clean Mo(110) vs. amorphous SiO2 with 4.1 OH/nm², initial uptake of MoCl5 after the inhibitor butanal (100 Pa; a full layer wherever it stays), precursor supplied at 10 Pa | transition-state theory on r2SCAN+rVV10 (no better than guessing on published processes) (remark: this method missed its lab check on sticking probabilities; first steps on ideal surfaces, not a film's selectivity; one patch of a glass that a learned potential made; the slab has a lower form; this approach missed its lab check on selectivity; uptake on Mo(110) is rough; uptake on SiO2 may be too low) | log10 of the uptake rate on Mo(110) over that on SiO2 (250 °C) 0.4
GeAsSe [Pnna], N replacing Se, chemical potentials referenced to the elemental phases | rev-vdW-DF2 with HSE06 band edges (remark: not checked against measurements) | formation energy with Fermi level in mid gap 2.06 eV | most stable charge with Fermi level in mid gap -1 e
polar orthorhombic (Pca21) Hf0.5Zr0.5O2 with Sc on 18.8% of the cation sites and compensating vacancies on 4.69% of the O sites, stress-free, one quasi-random Hf13Zr13Sc6O61 cell | HSE06 (remark: not checked against measurements; the polar phase is strongly distorted; a more distorted form of the stress-free polar phase is lower; uncertain, as one strain is very soft) | Hill bulk modulus 175 GPa | Hill shear modulus 74 GPa
amorphous mixed oxide of indium, gallium and zinc in the atomic proportions 2:1:1, In atom (with a share of the trapped electrons; neighbours O at 2.21, 2.23, 2.28 and 2.49 Å; nearest metal Zn at 2.86 Å; 4.08 Å from the defect) at interstitial H (charge -1; as a hydroxyl; nearest metals Ga at 2.3 Å, Ga at 2.4 Å, Zn at 2.6 Å, Zn at 2.6 Å and Zn at 2.6 Å) | LAK ΔSCF on r2SCAN geometries (remark: not checked against measurements; a learned potential made the glass; it may ionize in a larger cell; metals trap two of the electrons, and in HSE06 such forms are almost never as stable as charge +1; without the cell's charged background, about 0.2 eV higher per unit of positive charge) | core-level In 3d binding-energy shift (relative to its element's mean in the defect-free film) -0.50 eV
InP (F-43m) with Si on 3.7% of the In sites (7.3×10²⁰ cm⁻³), periodic array of neutral dopants, at the undoped r2SCAN+rVV10 lattice, no spin-orbit coupling | TASK on r2SCAN geometries (remark: the same calculation in HSE06 missed its lab check; the sampled k-points may miss some valleys) | rise of the absorption edge (undoped host with as many electrons in jellium) 0.815 eV | optical effective mass (undoped host with as many electrons in jellium) 0.287 m_e | unscreened plasma energy (undoped host with as many electrons in jellium) 1.87 eV
gaseous SnF2Br, name: bromodifluorotin | ωB97X-D3(BJ) | zero-point energy 0.120 eV
C vacancy near the interface of SiO2 on 4H-SiC(1-100), in 4H-SiC, 5.6 Å from interface 1, site coordinated by 4 Si | r²SCAN (remark: one site in one model; not converged with the cell's size; an unsure charge correction; the same calculation in HSE06 missed its lab check) | transition level above valence band of 4H-SiC (0/-3) 1.92 eV | transition level above valence band of 4H-SiC (-3/-4) 2.27 eV
a single H adatom on bare β-Mo2N(001) | r2SCAN+rVV10 (remark: this method missed its lab check on barriers; the slab's magnetism may be an artefact) | hopping diffusion barrier in the easiest direction 0.267 eV | hopping diffusion barrier in the second easiest direction 0.288 eV